DFT results

## Ga vacancy near the interface of Al2O3 on GaN(0001), d = 4.2 Å from interface 2 into GaN, (000$\bar{1}$) N-face of GaN abutting Al$_{2}$O$_{3}$, NN: 4 N
HSE06 hybrid DFT results
remark: one site in one model; the defect moves or rebonds away from this site; includes a wider rearrangement of the stack; not converged with the cell's size; this method missed its lab check; includes rebonding
total mass-weighted displacement, +3/0: 13.0 amu^½ Å

## (213) twin boundary of C11b-WSi$_{2}$
DFT (PBEsol) results
remark: not checked against measurements
GBE (grain boundary energy): 1.009 J m-2